Calculations on Ta$_2$NbN$_5$ (Cmcm) with Pollmann-Büttner model on r2SCAN, with the ions' screening yield a binding energy of the direct exciton with the ions' screening of 0.0021 eV and a radius of the direct exciton with the ions' screening of 64.6 Å. With Pollmann-Büttner model on r2SCAN+rVV10, with the ions' screening, we obtain for cubic Na$_3$SbSe$_4$ a binding energy of the direct exciton with the ions' screening of 0.0747 eV and a radius of the direct exciton with the ions' screening of 10.0 Å. With Pollmann-Büttner model on r2SCAN+rVV10, with the ions' screening, we obtain for 4H-PbI$_2$ (P6$_3$mc) a binding energy of the direct exciton with the ions' screening of 0.0586 eV and a radius of the direct exciton with the ions' screening of 12.1 Å. With Pollmann-Büttner model on r2SCAN+rVV10, with the ions' screening, we obtain for cubic Rb$_2$SnBr$_6$ a binding energy of the direct exciton with the ions' screening of 0.2091 eV and a radius of the direct exciton with the ions' screening of 7.4 Å. Calculations on Na2SnSe3 (Aea2) with Pollmann-Büttner model on r2SCAN, with the ions' screening yield a binding energy of the direct exciton with the ions' screening of 0.0645 eV and a radius of the direct exciton with the ions' screening of 13.2 Å. Calculations on RbTlBr2 (P4/mmm) with Pollmann-Büttner model on r2SCAN+rVV10, with the ions' screening yield a binding energy of the direct exciton with the ions' screening of 0.0469 eV and a radius of the direct exciton with the ions' screening of 13.8 Å. Calculations on YSCl (Pmmn) with Pollmann-Büttner model on r2SCAN+rVV10, with the ions' screening yield a binding energy of the direct exciton with the ions' screening of 0.1476 eV and a radius of the direct exciton with the ions' screening of 6.7 Å.